First-principles data

DD-PBE0 on HSE06 geometries run on m-zirconia, Cl–Ta defect pair (Cl_O–Ta_Zr), charge -1, spin 1/2, on the O site with 3 Zr at a mean 2.09 Å, about C1 symmetry, nucleus: O with 3 Zr at 2.04 to 2.15 Å, 3.44 Å from the atom with the most spin (remark: this charge is never the stable one; the sign means little, as η is near 1) finished: quadrupole coupling eQVzz/h of ¹⁷O = -0.58 MHz